First-principles data

Q: What does PBE0-D3(BJ) on r²SCAN+rVV10 geometries give for the reaction Si-O + HBr → Si-Br + H-O of one molecule with one Si-O bond in a-SiO2 (single typical site: bond length 1.61 Å, Si under attack with 4 O neighbors, departing O with 2 Si neighbors and a bond angle of 158°) (remark: not checked against measurements; a learned potential made the glass)?
A: The energy of the unreacted molecule adjacent to the bond vs. the isolated molecule and guest-free glass is -0.33 eV.

Task: estimate the r²SCAN+rVV10 result for the etch step *AlCl + *O + HF(g) + H2O(g) → *AlCl-F + *O-H + H2O(g) (HF splitting its H-F bond over AlCl and O, with H2O as the proton's relay) on alpha-Al2O3 (0001) after chlorination, with 5.1 singly coordinated Cl and 5.1 bridging OH per nm² (supercell cross-section 1.37 nm²) (remark: the saddle covers only a later part of the step).
Answer: zero-point correction to the activation barrier (from the start of the path) -0.03 eV and vibrational zero-point correction to the saddle-point energy relative to the infinitely separated reactants 0.17 eV

Q: What does HSE06 on r²SCAN geometries give for a Ga atom (neighbours O at 1.82, 1.85, 1.87 and 1.91 Å; nearest metal Ga at 3.04 Å; 4.22 Å from the defect) at an O vacancy (charge +1; the missing O was bonded to 1 In and 2 Ga; nearest metals Ga at 2.2 Å, In at 2.3 Å, Ga at 2.9 Å, In at 2.9 Å and Zn at 3.6 Å) in amorphous InGaZnO4 (remark: not checked against measurements; a learned potential made the glass; this method's Ga and In couplings were 30 to 70% too small in two measured radicals; the isotropic part lacks core polarization; this form is never the stable one in HSE06)?
A: The a_iso for ⁶⁹Ga is 47.4 MHz, the ⁶⁹Ga principal hyperfine coupling (smallest in magnitude) is 44.5 MHz, the ⁶⁹Ga hyperfine principal value (intermediate in magnitude) is 44.7 MHz and the largest-magnitude ⁶⁹Ga A-tensor principal component is 53.0 MHz.

Task: estimate the optB88-vdW//rev-vdW-DF2 result for the breakup of adsorbed SiIN(C(CH3)(NCH(CH3)2))(CH(CH3)2) into surface-bound iPr-amd and SiI fragments on the Ni-terminated δ-Ni2Si(100) slab (bulk axes b < a < c) (iPr-amd: N,N'-diisopropylacetamidinate) (remark: the same calculation in rev-vdW-DF2 missed its lab check; the surface itself rearranges; the barrier may be too low, as DFT didn't follow the whole path).
Answer: transition-state energy relative to the adsorbed reactant 0.80 eV